Calculated properties

With r²SCAN+rVV10, we obtain for monoclinic (P21/c) HfO2 with Al on 6.25% of the cation sites and compensating vacancies on 1.56% of the O sites (clamped to the polar phase's (001) plane at -3% biaxial strain, in its own lowest orientation, one quasi-random Hf30Al2O63 cell) a density of 10.184 g/cm3 and an effective polar phonon frequency of 362 1/cm.
With ωB97M-V//ωB97X-D3(BJ), we obtain for the separation of the isolated, weakly bound cluster anion SiCl2(OH2)⁻ into SiCl(OH2) and Cl⁻ (remark: not checked against measurements) a dissociation energy at 0 K of 2.00 eV.
Calculations on interstitial Cl in TaSi2 (P6222) with RPBE + defect scattering theory (remark: not checked against measurements; a host atom left its site as it relaxed; another form has nearly the same energy) yield a Δρ0,avg/c in the dilute limit of 58.1 μΩ cm per at.%.
With HSE06, we obtain for an O vacancy with added 2 F near the interface of SiO2 on the polar faces of 4H-SiC (0.9 Å from interface 1 on the amorphous SiO2 side, Si-face (0001) 4H-SiC/SiO2 interface) (remark: one site in one model; not checked against measurements) a binding energy of 2 F relative to free atoms (positive = bound), in charge state 0 before and after of 9.15 eV, a binding energy (positive if bound) relative to 2 free F atoms (Fermi level at the VBM of 4H-SiC) of 8.46 eV, a binding energy (positive if bound) relative to 2 free F atoms (Fermi level at mid-gap of 4H-SiC) of 9.15 eV and a binding energy (positive if bound) relative to 2 free F atoms (Fermi level at the CBM of 4H-SiC) of 9.15 eV.
Calculations on decohesion at a (100) layer of phosphorus atoms substituting for silicon in Si (Fd-3m) (phosphorus sheet concentration 1.69/nm², equivalent to 1 in every 4 primitive planar cells, neutral supercell, split at an interlayer distance of 1.36 Å) with r²SCAN+rVV10 on r²SCAN geometries (remark: not checked against measurements) yield a segregation energy per P atom from the bulk to the relaxed fracture surface (negative for an embrittler) of -1.41 eV, a relative change in relaxed cleavage energy compared with the pristine crystal of -12.0 % and a relaxed cleavage energy (sum over both faces) of 2.82 J m⁻².
Calculations on the reaction Hf(NMe2)4 → C8H23HfN4* + H* (by C-H scission; Hf(NMe2)4 = tetrakis(dimethylamido)hafnium) on bare NiAl(110) slab (surface cell area 0.92 nm², p = 10 Pa) with transition-state theory on optB88-vdW//r²SCAN+rVV10 (remark: r2SCAN+rVV10 missed its lab check on sticking probabilities; assumes that the H is carried off; crowded by its periodic images; with estimated vibrations) yield a log10 of the site-normalised net rate (s⁻¹) at 150 °C, parallel reactions not considered of 1.3, a log10 of the site-normalised net rate (s⁻¹) at 250 °C, parallel reactions not considered of 3.4, a log10 of the site-normalised net rate (s⁻¹) at 350 °C, parallel reactions not considered of 3.5 and a log10 of the site-normalised net rate (s⁻¹) at 450 °C, parallel reactions not considered of 2.3.
Calculations on Co impurity in C1 W1 (P-6m2) (element-rich limits at μi = μi(pure element) or where a vacancy formation energy reaches zero, other compounds neglected) with r2SCAN (remark: this method missed its lab check) yield an equilibrium activation energy Q for diffusion via W vacancies in the W-rich limit, measured from its lowest-energy site of 9.56 eV, an activation energy for C-vacancy-mediated diffusion at equilibrium under W-rich conditions, referenced to the most stable site of 7.32 eV, an activation energy for W-vacancy-mediated diffusion at equilibrium under C-rich conditions, referenced to the most stable site of 9.10 eV and an equilibrium activation energy Q for diffusion via C vacancies in the C-rich limit, measured from its lowest-energy site of 8.70 eV.
Calculations on an O_i-O_i pair in polar orthorhombic HfO2 (Pca2_1) (lowest-energy configuration for each charge state) with DD-r²SCAN (remark: not checked against measurements) yield a minimum principal component of the elastic dipole tensor, charge state +2, Fermi level at the valence band maximum (positive for expansion) of 13.0 eV, an intermediate principal double-force moment of the defect (elastic dipole, positive = expansive), charge +2, Fermi level at the top of the valence band of 23.6 eV and a maximum principal elastic dipole, charge +2, EF − E_VBM = 0 (positive for expansion) of 36.7 eV.
With r2SCAN, we obtain for Ag-for-Al substitution at the Σ5 (310)[001] symmetric tilt grain boundary in RuAl of CsCl type (A = 0.84 nm² per solute) (remark: not checked against measurements) an effect of solute on work of separation, per solute atom, Rice-Wang (positive = cohesion-enhancing, negative = embrittling), without solute rearrangement to other surface sites of -0.09 eV, a solute-induced change in work of separation, without solute migration to a more stable surface site of -0.02 J m⁻² and a solute segregation energy to the free surface of RuAl, substitutional bulk reference, no migration to another surface site after cleavage (negative favours segregation) of -1.76 eV.
Calculations on AlClF2 adsorbed at the Al-terminated γ-TiAl(110) surface with rev-vdW-DF2 yield a ΔZPE of adsorption of 0.01 eV, a q_Bader(ads) of -1.20 e, a change in work function due to adsorption of one adsorbate per 1.37 nm² of 0.58 eV and a wavenumber of the stiffest harmonic adsorbate mode of 497 1/cm.
With ωB97M(2)//PBE0-D3(BJ), we obtain for the gas-phase reaction TiCl3(NMe2) → TiCl2(NMe2) + Cl a bond dissociation enthalpy (BDE) at 298 K of 407.8 kJ mol⁻¹.
Calculations on an O atom (bonded to 1 In, 2 Ga and 1 Zn; 3.41 Å from the defect) at an O vacancy (charge +2; the missing O was bonded to 3 In and 1 Zn; nearest metals In at 2.2 Å, In at 2.3 Å, In at 2.6 Å, Zn at 2.7 Å and Ga at 3.1 Å) in a-InGaZnO4 model prepared by cooling at 3 K/ps with r2SCAN (remark: such values missed their lab check; a learned potential made the glass; the sign means little, as η is near 1) yield an oxygen-17 quadrupolar coupling C_Q of 2.20 MHz and an EFG asymmetry parameter η of 0.92.
Calculations on Ti on W's site beside an adatom of H in free-standing monolayer 2H-WS2 with HSE06 (remark: the same atoms are lower as another defect; not checked against measurements) yield a formation energy when neutral (from hcp Ti, H2 gas and bcc W) of -0.04 eV.
With PBEsol, we obtain for the band of the bend of NH bonded to two Si (the higher in wavenumber of 2 such; 2 modes per cell) at the reacting site before the step N-H* + MoF6 → N-MoF5* + HF on (0001) face of beta-Si3N4 carrying 6.0 NH2 sites and 6.0 NH sites per nm² (simulation cell of 1.5 nm²) (remark: such values missed their lab check in r2SCAN+rVV10) an intensity-weighted mean harmonic frequency of 1190 1/cm.
With r2SCAN, we obtain for vacancy-mediated N diffusion on the O sublattice in rutile GeO2 (path: the lowest for long-range travel, charge +1) (remark: a rival form or path lies close; not checked against measurements) a ΔP_min, lowest principal value of the transition-state elastic dipole tensor less the orientational average of the ground-state one (P > 0 for expansion) of -9.9 eV, an intermediate principal component of the activation elastic dipole, saddle point minus orientation-averaged ground state (positive if it expands the crystal) of 3.6 eV and a largest principal value of the saddle-point elastic dipole tensor relative to the orientationally averaged ground-state dipole tensor (positive for lattice expansion) of 10.0 eV.
Calculations on Cd1 Na2 Pb1 (F-43m) (r2SCAN-optimized geometry) with HSE06 + Boltzmann transport with a constant mean free path (remark: the same calculation in r2SCAN missed its lab check) yield an ordinary low-field Hall coefficient RH at 295 K (negative for electrons) of -23.4 ×10⁻¹⁰ m³/C.
Calculations on interstitial H in zinc-blende BP (F-43m) (charge -1, no free-carrier scattering, 1e20 defects/cm³) with r²SCAN + T-matrix and Boltzmann transport (remark: this method missed its lab check on dopants that give free carriers) yield a lattice thermal conductivity suppression (1 − κL/κL,0) at room temperature of 38 % and a defect-induced thermal resistivity at room temperature of 1.3 m K/kW.
Calculations on inward migration of F at the CoSi2(111) surface with Si termination (F coverage 2.0 atoms/nm², from the most stable surface site to the most stable subsurface site up to 2.58 Å deep) with r²SCAN+rVV10 + harmonic transition-state theory on rescaled rev-vdW-DF2 geometries and vibrations (remark: not checked against measurements; the thin clean slab is slightly more stable with its upper planes slid; the saddle leads to a state with a displaced host atom) yield a common logarithm of the first-order rate constant (s⁻¹) at 200 °C of -39.5, a common logarithm of the first-order rate constant (s⁻¹) at 300 °C of -30.5 and a common logarithm of the first-order rate constant (s⁻¹) at 400 °C of -24.2.
Calculations on AlH(CH3)I adsorbed on the Al/Sc termination of Al3Sc(111) with rev-vdW-DF2 (remark: this method missed its lab check; some starts fell apart, so it may be short-lived) yield a ΔE_ads (negative for stable adsorption) of -1.93 eV and an energy of formation from Al(s), CH4(g), HI(g) and H2(g) of -1.83 eV.
Calculations on the reaction CH3CCHC* → CH2CCHC* + H* on Co/Si-terminated CoSi(100) with RPBE//rev-vdW-DF2 yield a reaction barrier measured from the adsorbed reactant of 0.93 eV.
Calculations on the recoil ejection of SiHF from the surface of (100) face of Si0.5Ge0.5, 2×1 reconstructed and covered with one hydrogen per dimer atom, after gaining 0.8 HF units per square nanometer (COM kick to SiHF along the outward normal, 2 Si-Si bonds to slab, group's Si at depth 1.47 Å from topmost atom, A_cell = 1.22 nm², T = 0 K) with r²SCAN+rVV10 on r²SCAN geometries (remark: not checked against measurements) yield a neutral SiHF removal energy at frozen geometry of 4.75 eV.
With ωB97X-D3(BJ), we obtain for the gas-phase reaction H2O + cyclo[OSiH2OSiH2OSiH2OSiH2] → HOSiH2OSiH2OSiH2OSiH2OH (second reactant: a molecular model of a siloxane ring of four Si; surface modeled: silica) a first reactant's reacting H–O bond length of 0.96 Å, a Mayer bond order in reactant 1 of the H–O bond involved in the reaction of 1.00, a length of the reacting Si–O bond in the second reactant of 1.63 Å, a BO_Mayer(Si–O) of the reacting bond in reactant 2 of 1.12 and a Hirshfeld partial charge on Si at the reaction site of the second reactant of 0.5 e.
With PBEsol on rescaled r²SCAN geometries, we obtain for a Cl_i center in Al1 Co1 (Pm-3m) (most favorable position, Cl surrounded by 4 Co and 2 Al atoms, with respect to Cl in gaseous Cl2) (remark: not checked against measurements; run without spin, though r2SCAN would give the crystal moments; the small cell strains the interstitial, raising its energy) a solution energy without ZPE correction of 6.71 eV and an E_sol incl. r2SCAN ZPE of 6.77 eV.
Calculations on Ir_4 on clean RuO2(110) (lowest-energy 3D or upright configuration) with PBEsol (remark: the slab's magnetism may be an artefact) yield a shortest Ir-Ir distance in the cluster of 2.33 Å, a shortest distance to a surface O atom of 1.91 Å, a Bader charge transfer from the cluster to the support (positive when the cluster loses electrons) of 1.22 e, a cluster-projected net spin moment, Hirshfeld scheme of 0.0 Bohr magnetons and a cluster–substrate binding energy excluding the relaxation of the detached cluster (positive = bound) of 9.93 eV.